DFT results

## Cu3AsS4 (010)/Li2Se (111) stack
r2SCAN+rVV10 with HSE06 band edges results
band offset VBM(Cu3AsS4) − VBM(Li2Se): -0.325 eV
band offset CBM(Cu3AsS4) − CBM(Li2Se): -3.03 eV

## BaTaO3 (Pm-3m), (111) surface plane
r2SCAN results
γ_surf: 1.47 J/m2

## CsAu (110)/MoSe2 (0001) stack
r2SCAN+rVV10 with HSE06 band edges results
band offset VBM(CsAu) − VBM(MoSe2): 1.10 eV
band offset CBM(CsAu) − CBM(MoSe2): 0.769 eV

## Pt(111) on SiO2(0001) (quartz structure)
r2SCAN+rVV10 results
film–substrate separation: 3.12 Å

## KAgO (101) grown on Si2N2O (100)
r2SCAN+rVV10 results
d_min (film–substrate): 1.58 Å

## Ag3PS4 (010) grown on BeSe (111)A
r2SCAN+rVV10 results
interfacial work of separation: 0.671 J/m2
d_min (film–substrate): 2.15 Å
interface dipole (ID): 0.370 eV

## monolayer PtSTe stacked on monolayer ZrSe2
r2SCAN+rVV10 with HSE06 band edges results
remark: unreliable, as it has next to no gap
band offset CBM(PtSTe) − CBM(ZrSe2): 0.948 eV

## C2/m Ga2O3(100) on F-43m AlAs(110)
r2SCAN+rVV10 results
interfacial work of separation: 0.674 J/m2
d_min (film–substrate): 1.85 Å
interface dipole (ID): -0.571 eV

## Hf2ZnN (P6_3/mmc), (10-11) surface plane
PBEsol results
work function Φ: 3.78 eV

## monolayer PtTeS stacked on monolayer MoO3
r2SCAN+rVV10 results
remark: unreliable, as it has next to no gap
interlayer binding energy per unit area: 9.54 meV/Å²
interfacial distance: 2.95 Å
interfacial dipole shift: -0.322 eV

## Cu3NbS4 (110) grown on Cu2O (110)
r2SCAN+rVV10 results
interfacial work of separation: 0.960 J/m2
d_min (film–substrate): 1.89 Å
interface dipole (ID): -0.727 eV

## Li3As (0001) grown on Si (110), coincidence cell 2
r2SCAN+rVV10 results
interfacial work of separation: 0.979 J/m2
d_min (film–substrate): 2.47 Å
interface dipole (ID): -2.43 eV